lanthanum bismuth aluminum oxide (La2BiAlO6) (space group P4/mmm, no. 123)
functional: PBEsol
remark: doubtful
N(E) within ~0.2 eV of E_F: 0.301 states/eV per atom

NbS3SeW (space group P3m1, no. 156)
functional: PW91
N(E) within ~0.2 eV of E_F: 0.463 states/eV per atom

vanadium tin sulfide (VSn2S6) (space group P-3m1, no. 164), -1.5% uniaxial strain along [0001]
functional: rev-vdW-DF2
N(E) within ~0.2 eV of E_F: 0.340 states/eV per atom
spin polarisation near the Fermi level: 82.71 %
largest atomic spin magnetic moment: 1.169 Bohr magnetons
strain energy per atom: 0.683 meV atom⁻¹
uniaxial stress (+ tensile, − compressive): -0.462 GPa

tungsten gallium carbide (W3GaC) (space group Pm-3m, no. 221), on the lattice of Mn3GaC
functional: PW91
N(E) within ~0.2 eV of E_F: 0.452 states/eV per atom